Computed values

Q: What does optB88-vdW//r2SCAN+rVV10 give for the reaction O-[C5H13O2Si]* + HfCl4 → O-HfCl3* + [C5H13O2Si]Cl at a full inhibitor layer of trimethoxy(propyl)silane (bound by Si(nPr)(OMe)3 + H* → SiC5H13O2* + CH4O; 1.6 per nm²) on a-Ta2O5 with a surface OH coverage of 4.7 per nm² (slab cell with a surface area of 1.27 nm²) (remark: not checked against measurements; one patch of a glass that a learned potential made; the slab has a lower form)?
A: The saddle-point energy relative to the isolated reactants is 0.46 eV, the surface reaction barrier starting from the adsorbed state is 1.96 eV, the ΔE, separated reactants → adsorbed products is -0.65 eV and the ΔEr for non-interacting reactants going to non-interacting products is 0.72 eV.

Task: estimate the r2SCAN result for an O atom (bonded to 1 In and 2 Ga at 1.83 to 2.25 Å) in amorphous indium gallium zinc oxide with an atomic ratio of In:Ga:Zn = 1:4:1 (undefected host, quenched structure no. 1) (remark: such values missed their lab check; a learned potential made the glass).
Answer: oxygen-17 quadrupolar coupling C_Q 5.26 MHz and electric-field-gradient (EFG) asymmetry η 0.81

Q: What does LDA give for TiO2 (anatase, 8 f.u.) with Y on 1 of the Ti sites and Cl on 1 of the O sites (most stable configuration found, cell and ions fully relaxed, P1 symmetry, ideal anatase axes (a ≤ b), single-domain response at fixed strain, T = 0 K) (remark: the same calculation in r2SCAN+rVV10 missed its lab check; functionals disagree over twofold along one direction; functionals give different space groups; the cell is polar, so this may be a frozen ferroelectric's response)?
A: The smallest eigenvalue of the static dielectric tensor is 24.6, the intermediate principal component of the diagonalized static dielectric tensor is 61.6 and the largest principal zero-frequency dielectric constant is 81.2.

Q: What does HSE06 on r2SCAN geometries give for an O atom (bonded to 4 In; 2.27 Å from the defect) at interstitial H (charge -1; as a hydroxyl; nearest metals In at 2.4 Å, In at 2.5 Å, In at 2.5 Å, In at 2.6 Å and In at 3.1 Å) in amorphous In-Ga-Zn oxide (In:Ga:Zn = 10:1:1) (remark: such values missed their lab check; a learned potential made the glass; it may ionize in a larger cell; metals trap two of the electrons, and in HSE06 such forms are almost never as stable as charge +1; includes a lasting rearrangement of the glass)?
A: The oxygen-17 quadrupolar coupling C_Q is 2.30 MHz.

Task: estimate the r2SCAN result for an O atom (neighbours Ga at 1.86 Å (which has 4 O), Ga at 1.88 Å (5 O), In at 2.14 Å (5 O); 2.71 Å from the defect) at an O vacancy (charge +1; the missing O was bonded to 2 In and 1 Ga; nearest metals Ga at 1.7 Å, In at 2.0 Å, In at 2.3 Å, Ga at 3.4 Å and Ga at 3.4 Å) in amorphous In-Ga oxide (In:Ga = 1:2) (remark: not checked against measurements; a learned potential made the glass; this form is never the stable one in HSE06).
Answer: A_iso(¹⁷O) -56.2 MHz, ¹⁷O hyperfine tensor eigenvalue closest to zero -48.5 MHz, intermediate-magnitude principal value of the ¹⁷O hyperfine tensor -48.7 MHz and principal ¹⁷O HFCC (largest in magnitude) -71.4 MHz

Q: What does RPBE on r2SCAN+rVV10 geometries give for a shorted capacitor of tetragonal (P4mm) PbTiO3 (001) between MoO2-ended SrMoO3(001) electrodes (17 cation planes thick, ending in PbO, cubic perovskite SrMoO3 strained to fit the film, abrupt single-domain model) (remark: the same calculation in HSE06 missed its lab check; sensitive to the k-mesh; carriers spilled into the film in r2SCAN+rVV10, so barriers and fields reflect a pinned band edge, not the interface)?
A: The n-type Schottky barrier with polarisation pointing away from the interface is 0.27 eV, the electron injection barrier at the electrode to which the polarization points is -0.59 eV, the hole Schottky barrier height with polarization pointing away from the interface is 1.46 eV and the hole barrier height for polarization directed toward the interface is 2.31 eV.

Q: What does PBEsol give for interstitial H in a stack of monoclinic HfO2(001) between TaN(001) electrodes (3.3 Å inside the electrode from interface 1, 7.5×10¹³ per cm²) (remark: one site in one model; includes a wider rearrangement of the stack; only its sign was checked against measurements)?
A: The shift in electron barrier height (positive if the EWF increases) is 0.00 eV.

Q: What does HSE06 on r2SCAN geometries give for an In atom (neighbours O at 2.10, 2.14, 2.20, 2.28, 2.29 and 2.32 Å; nearest metal Zn at 3.01 Å; 3.93 Å from the defect) at an O vacancy (charge +1; the missing O was bonded to 1 In, 1 Ga and 2 Zn; nearest metals Ga at 1.9 Å, Zn at 2.3 Å, In at 2.4 Å, Zn at 2.4 Å and In at 3.6 Å) in amorphous InGaZnO4 (remark: not checked against measurements; a learned potential made the glass; it may ionize in a larger cell; this method's Ga and In couplings were 30 to 70% too small in two measured radicals; the isotropic part lacks core polarization; this form is never the stable one in HSE06)?
A: The a_iso(¹¹⁵In) is 76.5 MHz, the principal value of A(¹¹⁵In) with the smallest magnitude is 74.4 MHz, the principal value of A(¹¹⁵In) with the second-largest magnitude is 74.6 MHz and the largest-magnitude principal value of the ¹¹⁵In hyperfine tensor is 80.4 MHz.